According to ωB97M-V//ωB97X-D3(BJ), gaseous SiF(NH2) (name: amidofluorosilicon) (remark: not checked against measurements; the ion is at best metastable) has an EA_adiab of -0.40 eV and a negative-ion vertical detachment energy of 0.36 eV.

According to r²SCAN-D4//ωB97X-D3(BJ), gaseous CF3Cl (name: chlorotrifluoromethane) (remark: not checked against measurements) has an adiabatic electron affinity EA_ad (pronounced bond stretching in the anion) of 0.58 eV and an anion VDE (highly stretched anion) of 3.05 eV.

At the PBE0-D3(BJ)//ωB97X-D3(BJ) level, gaseous CF3C≡CF (name: tetrafluoropropyne) (remark: this method's mean absolute error is over its lab check's limit) shows an EA_adiab of 0.86 eV.

According to CCSD(T)//ωB97X-D3(BJ), gaseous TiFCl3 (name: trichlorofluorotitanium) (remark: not checked against measurements; a large triples correction) has an EA_adiab of 2.60 eV and a negative-ion vertical detachment energy of 3.13 eV.

According to B2GP-PLYP-D3(BJ)//ωB97X-D3(BJ), gaseous V(NMe2)3 (name: tris(dimethylamido)vanadium) (remark: not checked against measurements) has an EA_adiab of 0.48 eV and a negative-ion vertical detachment energy of 1.08 eV.

At the B2GP-PLYP-D3(BJ)//ωB97X-D3(BJ) level, gaseous GaMe2(OAc) (name: (acetato)dimethylgallium) (remark: not checked against measurements; the ion is at best metastable) shows an EA_ad (rearranged anion structure) of -0.19 eV and a vertical detachment energy of the isomerized anion of 1.70 eV.

At the B2GP-PLYP-D3(BJ)//ωB97X-D3(BJ) level, gaseous SiH3(iPr-amd) (name: (N,N'-diisopropylacetamidinato)silane) (remark: not checked against measurements; the ion is at best metastable; a dipole-bound anion wouldn't show in this basis) shows an EA_adiab of -0.82 eV.

According to ωB97M-V//ωB97X-D3(BJ), gaseous Al(nBu)Cl2 (name: butyldichloroaluminium) (remark: not checked against measurements) has an EA_adiab of 0.67 eV and a negative-ion vertical detachment energy of 1.79 eV.

According to ωB97M-V//ωB97X-D3(BJ), gaseous SeMe(NHMe) (name: methyl(methylamido)selenium) (remark: not checked against measurements; the ion is at best metastable) has an adiabatic EA (anion relaxes to weakly associated fragments) of -0.06 eV and a negative-ion vertical detachment energy (ion made up of loosely held fragments) of 2.14 eV.

According to r²SCAN-D4//ωB97X-D3(BJ), gaseous BMe2(OAc) (name: (acetato)dimethylborane) (remark: not checked against measurements; the ion is at best metastable; a dipole-bound anion wouldn't show in this basis) has an EA_adiab of -0.22 eV.

According to ωB97M-V//ωB97X-D3(BJ), gaseous CH3CH2CH2CH2CH2CH2CH2CH2S (remark: not checked against measurements) has an EA_adiab of 1.96 eV.

According to PBE0-D3(BJ)//ωB97X-D3(BJ), gaseous CH3CO (name: acetyl radical) (remark: this method's mean absolute error is over its lab check's limit) has an EA_adiab of 0.26 eV.

At the B2GP-PLYP-D3(BJ)//ωB97X-D3(BJ) level, gaseous TeMe(NHMe) (name: methyl(methylamido)tellurium) (remark: not checked against measurements; the ion is at best metastable) shows an EA_adiab of -0.03 eV and a negative-ion vertical detachment energy of 1.34 eV.

At the ωB97M-V//ωB97X-D3(BJ) level, gaseous Mo(CF3)F4 (name: tetrafluoro(trifluoromethyl)molybdenum) (remark: not checked against measurements) shows an EA_adiab of 3.79 eV.

At the ωB97M-V//ωB97X-D3(BJ) level, gaseous TiCl3(PMe3) (name: trichloro(trimethylphosphine)titanium) (remark: not checked against measurements) shows an EA_adiab of 1.66 eV.

At the B2GP-PLYP-D3(BJ)//ωB97X-D3(BJ) level, gaseous SnH3Ph (name: trihydrido(phenyl)tin) (remark: not checked against measurements; the ion is at best metastable) shows an EA_adiab of -0.36 eV and a negative-ion vertical detachment energy of 1.20 eV.